First-principles data

α-cristobalite SiO$_{2}$(101) with single silanols (one OH per surface Si) at 4.9 per nm², reaction O-Hf(NEtMe)3* + iPrOH → O-Hf(NEtMe)2(OiPr)* + HNEtMe (co-reactant's ligand exchange; following O-H* + Hf(NEtMe)4 → O-Hf(NEtMe)3* + HNEtMe; the grafted Hf is bonded to one O and one OH of the surface), A = 1.63 nm² per surface cell by transition-state theory on ωB97M-V//r²SCAN+rVV10 (remark: r2SCAN+rVV10 missed its lab check on barriers; the products lie above the transition state) -> log10 of the rate constant in s⁻¹ from the adsorbed state at 100 °C 9.7, log10 of the rate constant in s⁻¹ from the adsorbed state at 200 °C 10.4, log10 of the rate constant in s⁻¹ from the adsorbed state at 300 °C 10.8, log10 of the rate constant in s⁻¹ from the adsorbed state at 400 °C 11.1
β-Si$_{3}$N$_{4}$(0001) (F: 6.0 nm⁻², NH: 6.0 nm⁻²), etch step (*N)2(*NH)SiF + HF(g) + HF(g) → (*N)(*NH)SiF2 + *NH + HF(g) (HF breaking the Si-N back bond (to *N), with a second HF as the proton's relay), simulation cell of 1.50 nm² by transition-state theory on HSE06-D3(BJ)//r²SCAN+rVV10 with a ωB97M-V cluster correction (remark: r2SCAN+rVV10 missed its lab check on barriers; the saddle may be that of another motion; this method's largest rise lies between other states) -> log10 of the rate constant in s⁻¹ for reaction from the adsorbed state at 25 °C -4.5, log10 of the rate constant in s⁻¹ for reaction from the adsorbed state at 250 °C 2.3, log10 of the rate constant in s⁻¹ for reaction from the adsorbed state at 600 °C 5.9